Q: What does r2SCAN+rVV10 give for rhombohedral SrPbPBr in R3m, No. 160 (+1.5% axial strain along [1-100] at fixed cross-section)?
A: The mean nearest-neighbour (NN) spacing is 2.952 angstrom, the shortest P–neighbor distance in the first coordination shell is 2.846 angstrom and the d_max from P to its first coordination shell is 3.051 angstrom.

Task: estimate the PBEsol result for FeCo5Li2 in I4/mmm (on the lattice of FeCo5Zn2).
Answer: mean nearest-neighbour (NN) spacing 2.404 angstrom and average nearest-neighbor distance at the 14-coordinate Li site 2.628 angstrom